Relaxed structures from a DFT study of the etch step *Ti + *OH + HCl(g) → *Ti-Cl + H2O(g) (HCl turning OH into H2O) on TiN(111), with a full layer of O in the places of the next N, and H on one O in three

They can include metastable forms and reference structures, such as a clean host or a free molecule. Learned potentials proposed many of the starting structures, and made any amorphous part.

A slab (ClH3N36O23Ti48), relaxed in r2SCAN+rVV10 with the first 48 atoms held:
111
Lattice="10.3475 0 0 -5.1737 8.9612 0 0 0 25" pbc="T T F"
O 1.725 0 6
O 6.898 0 6
O -0.862 1.494 6
O 4.311 1.494 6
O 1.725 2.987 6
O 6.898 2.987 6
O -0.862 4.481 6
O 4.311 4.481 6
O -3.449 5.974 6
O 1.725 5.974 6
O -0.862 7.468 6
O 4.312 7.468 6
Ti 3.449 0 6.95
Ti 8.623 0 6.95
Ti 0.862 1.494 6.95
Ti 6.036 1.494 6.95
Ti -1.725 2.987 6.95
Ti 3.449 2.987 6.95
Ti 0.862 4.481 6.95
Ti 6.036 4.481 6.95
Ti -1.725 5.974 6.95
Ti 3.449 5.974 6.95
Ti -4.311 7.468 6.95
Ti 0.862 7.468 6.95
N 0 0 8.169
N 5.174 0 8.169
N 2.587 1.494 8.169
N 7.761 1.494 8.169
N 0 2.987 8.169
N 5.174 2.987 8.169
N -2.587 4.481 8.169
N 2.587 4.481 8.169
N 0 5.974 8.169
N 5.174 5.974 8.169
N -2.587 7.468 8.169
N 2.587 7.468 8.169
Ti 1.725 0 9.389
Ti 6.898 0 9.389
Ti -0.862 1.494 9.389
Ti 4.311 1.494 9.389
Ti 1.725 2.987 9.389
Ti 6.898 2.987 9.389
Ti -0.862 4.481 9.389
Ti 4.311 4.481 9.389
Ti -3.449 5.974 9.389
Ti 1.725 5.974 9.389
Ti -0.862 7.468 9.389
Ti 4.312 7.468 9.389
N 0.861 1.495 10.611
N 6.031 1.494 10.611
N -1.722 2.99 10.611
N 3.452 2.983 10.611
N 0.857 4.479 10.611
N 6.034 4.477 10.611
N -1.729 5.98 10.616
N 3.45 5.978 10.611
N -4.304 7.467 10.616
N 0.865 7.467 10.611
N -1.729 8.954 10.616
N 3.451 8.956 10.611
Ti 2.583 1.486 11.841
Ti 7.759 1.493 11.82
Ti 0.002 2.983 11.838
Ti 5.176 2.99 11.838
Ti -2.59 4.485 11.842
Ti 2.586 4.478 11.82
Ti -0.006 5.978 11.841
Ti 5.179 5.974 11.842
Ti 2.582 7.467 11.837
Ti -5.167 8.958 11.841
Ti -0.004 8.955 11.841
Ti -2.587 7.467 11.859
N -0.856 1.503 13.061
N 4.317 1.503 13.061
N 1.71 2.984 13.061
N 6.884 2.988 13.061
N -0.856 4.468 13.062
N 4.319 4.468 13.061
N -3.442 5.987 13.081
N 1.729 5.985 13.061
N -0.88 7.466 13.081
N 4.297 7.466 13.062
N -3.441 8.945 13.081
N 1.73 8.947 13.061
Ti 8.657 0.069 14.242
Ti 6.08 1.427 14.241
Ti 3.37 2.991 14.241
Ti 8.543 2.98 14.241
Ti 0.906 4.544 14.242
Ti 3.483 5.901 14.241
Ti 3.493 0.077 14.264
Ti 0.902 1.422 14.257
Ti 6.075 4.548 14.258
Ti -1.681 5.894 14.262
Ti 0.78 7.466 14.258
Ti 5.944 7.466 14.263
O 5.204 0.012 15.257
O 10.318 0.018 15.257
O 2.583 1.525 15.257
O 7.76 1.491 15.257
O 7.756 4.444 15.258
O 2.585 4.478 15.257
O 0.03 5.957 15.257
O 5.144 5.952 15.258
O -0.003 2.988 15.377
O 5.171 2.982 15.377
O 2.589 7.466 15.377
Cl -2.588 7.465 15.992
H -0.006 2.989 16.34
H 5.168 2.978 16.34
H 2.593 7.464 16.34
